| Crystal | Symmetry | Case | Theory | Remark | Result |
|---|---|---|---|---|---|
| HgZn₃Se₂Te₂ | R3m, #160 | point defect As(Se) (next to 1 Hg and 3 Zn), dopant: As, 12.5% | HSE | doubtful | calculated largest gap near EF 0.714 eV; total magnetic moment per cell 0.000 Bohr magnetons; maximum local spin moment 0.000 Bohr magnetons |
| YPd5Sn | P4/mmm | neutral Y-on-Sn antisite, 28-atom cell, from the pure elements | GGA-PBEsol | - | formation energy 0.77 eV |